Simulation summary

Formula	System	Method	Remark	net number of Ir atoms deposited per unit area per cycle at 100 °C [atoms/nm²]
thermal ALD of Ir on Ir(111) from Ir(CH2CHCHCH2)Cp, then H2	doses: 10 Pa for 2 s then 100 Pa for 10 s, with 5 s purges	a mean-field microkinetic model on rev-vdW-DF2 (worse than guessing on published processes)	this model missed its lab check; the model has no sink for the precursor's carbon, so any that stays limits growth; no growth of Ir; that may be false, as this functional puts deposition too far uphill; not yet steady	0.010